First-principles data

crystal; space group; case; functional; result
CN3Nb2Zr2; R3m; (11-20) slab, thickness t = 7.9 Å; r2SCAN meta-GGA; "average nearest-neighbor distance ⟨dNN⟩ 2.112 angstrom; extent of the slab's atomic coordinates along the surface normal 6.419 angstrom; shortest nearest-neighbor distance 2.003 angstrom"
IrCo4Pt; P-3m1; (10-10) surface, 9.0 Å film; DFT (PBEsol); "average nearest-neighbor distance ⟨dNN⟩ 2.412 angstrom; extent of the slab's atomic coordinates along the surface normal 7.675 angstrom; shortest nearest-neighbor distance 2.313 angstrom"
Al3Mn4; I4/mmm; (101) slab, thickness t = 8.4 Å; DFT (PBEsol); "average nearest-neighbor distance ⟨dNN⟩ 2.423 angstrom; extent of the slab's atomic coordinates along the surface normal 7.911 angstrom; shortest nearest-neighbor distance 2.335 angstrom"
AlInSc; P-6m2; (11-20) slab, thickness t = 11.6 Å; r2SCAN meta-GGA; "average nearest-neighbor distance ⟨dNN⟩ 2.846 angstrom; extent of the slab's atomic coordinates along the surface normal 9.836 angstrom; shortest nearest-neighbor distance 2.688 angstrom"
hafnium oxide; C2/m; (001) slab, thickness t = 8.1 Å; HSE06 hybrid DFT; "average nearest-neighbor distance ⟨dNN⟩ 1.951 angstrom; extent of the slab's atomic coordinates along the surface normal 7.004 angstrom; shortest nearest-neighbor distance 1.927 angstrom"
Br2Cl4Rb2Zr; C2/m; (010) slab, thickness t = 14.5 Å; HSE06 hybrid DFT; "average nearest-neighbor distance ⟨dNN⟩ 2.726 angstrom; extent of the slab's atomic coordinates along the surface normal 14.44 angstrom; shortest nearest-neighbor distance 2.428 angstrom"
NbVC; C2/m; (010) surface, 6.0 Å film; r2SCAN meta-GGA; "average nearest-neighbor distance ⟨dNN⟩ 2.036 angstrom; extent of the slab's atomic coordinates along the surface normal 4.570 angstrom; shortest nearest-neighbor distance 1.984 angstrom"
Ca2CdSb2; Pnma; (010) slab, thickness t = 9.2 Å; HSE06 hybrid DFT; "average nearest-neighbor distance ⟨dNN⟩ 2.932 angstrom; extent of the slab's atomic coordinates along the surface normal 7.517 angstrom; shortest nearest-neighbor distance 2.785 angstrom"
La2PPd6; R-3m; (0001) slab, thickness t = 11.3 Å; r2SCAN meta-GGA; "average nearest-neighbor distance ⟨dNN⟩ 2.508 angstrom; extent of the slab's atomic coordinates along the surface normal 8.771 angstrom; shortest nearest-neighbor distance 2.380 angstrom"
Sc4InC2S; P-6m2; (11-20) surface, 5.0 Å film; r2SCAN meta-GGA; "average nearest-neighbor distance ⟨dNN⟩ 2.317 angstrom; extent of the slab's atomic coordinates along the surface normal 4.026 angstrom; shortest nearest-neighbor distance 2.100 angstrom"
Co2FeRh; I-4m2; (100) slab, thickness t = 7.2 Å; r2SCAN meta-GGA; "average nearest-neighbor distance ⟨dNN⟩ 2.519 angstrom; extent of the slab's atomic coordinates along the surface normal 5.494 angstrom; shortest nearest-neighbor distance 2.502 angstrom"
Mg2C3; Pnnm; (001) surface, 7.4 Å film; HSE06 hybrid DFT; "average nearest-neighbor distance ⟨dNN⟩ 1.646 angstrom; extent of the slab's atomic coordinates along the surface normal 5.571 angstrom; shortest nearest-neighbor distance 1.317 angstrom"
InAl3As3Sb; P3m1; (11-20) surface, 6.2 Å film; HSE06 hybrid DFT; "average nearest-neighbor distance ⟨dNN⟩ 2.487 angstrom; extent of the slab's atomic coordinates along the surface normal 4.874 angstrom; shortest nearest-neighbor distance 2.407 angstrom"
MoNb8; I4/mmm; (100) slab, thickness t = 9.8 Å; r2SCAN meta-GGA; "average nearest-neighbor distance ⟨dNN⟩ 2.739 angstrom; extent of the slab's atomic coordinates along the surface normal 7.928 angstrom; shortest nearest-neighbor distance 2.674 angstrom"
Al4Ir2NiPt; P4mm; (110) slab, thickness t = 6.2 Å; r2SCAN meta-GGA; "average nearest-neighbor distance ⟨dNN⟩ 2.526 angstrom; extent of the slab's atomic coordinates along the surface normal 4.481 angstrom; shortest nearest-neighbor distance 2.394 angstrom"
Au2Ca2Zn; -; slab model of the (100) surface, ~11 Å thick, indexed on the ordered crystal's axes, outermost Ca replaced by Sr; DFT (PBEsol); "average nearest-neighbor distance ⟨dNN⟩ 2.802 angstrom; vertical distance between the top and bottom atoms 10.34 angstrom; shortest interatomic distance between a substituted site and the remainder of the film 3.074 angstrom"
Ir3Ru; R-3m; (11-20) slab, thickness t = 6.7 Å; r2SCAN meta-GGA; "average nearest-neighbor distance ⟨dNN⟩ 2.577 angstrom; extent of the slab's atomic coordinates along the surface normal 5.173 angstrom; shortest nearest-neighbor distance 2.560 angstrom"
Mn3Sn; P6_3/mmc; (0001) slab, thickness t = 4.2 Å; DFT (PBEsol); "average nearest-neighbor distance ⟨dNN⟩ 2.507 angstrom; extent of the slab's atomic coordinates along the surface normal 3.008 angstrom; shortest nearest-neighbor distance 2.427 angstrom"
Sc6In2O; Fm-3m; (111) surface, 10.3 Å film; r2SCAN meta-GGA; "average nearest-neighbor distance ⟨dNN⟩ 2.431 angstrom; extent of the slab's atomic coordinates along the surface normal 7.851 angstrom; shortest nearest-neighbor distance 2.205 angstrom"
Ta3Ru2Al; P4/mmm; (110) surface, 6.3 Å film; r2SCAN meta-GGA; "average nearest-neighbor distance ⟨dNN⟩ 2.647 angstrom; extent of the slab's atomic coordinates along the surface normal 4.732 angstrom; shortest nearest-neighbor distance 2.564 angstrom"
AlRu4Ta3; R-3m; (11-20) slab, thickness t = 4.4 Å; r2SCAN meta-GGA; "average nearest-neighbor distance ⟨dNN⟩ 2.536 angstrom; extent of the slab's atomic coordinates along the surface normal 2.269 angstrom; shortest nearest-neighbor distance 2.474 angstrom"
C5Nb4V; -; slab model of the (110) surface, ~9 Å slab cut parallel to {321} of the cubic parent structure, with Cr occupying the outermost Nb sites; DFT (PBEsol); "average nearest-neighbor distance ⟨dNN⟩ 2.020 angstrom; vertical distance between the top and bottom atoms 7.816 angstrom; shortest interatomic distance between a substituted site and the remainder of the film 1.852 angstrom"
indium phosphide; P4_2/mnm; (100) slab, thickness t = 17.9 Å; HSE06 hybrid DFT; "average nearest-neighbor distance ⟨dNN⟩ 2.519 angstrom; extent of the slab's atomic coordinates along the surface normal 15.79 angstrom; shortest nearest-neighbor distance 2.457 angstrom"
LaRhSi; P2_13; (001) slab, thickness t = 9.5 Å; r2SCAN meta-GGA; "average nearest-neighbor distance ⟨dNN⟩ 2.499 angstrom; extent of the slab's atomic coordinates along the surface normal 8.131 angstrom; shortest nearest-neighbor distance 2.300 angstrom"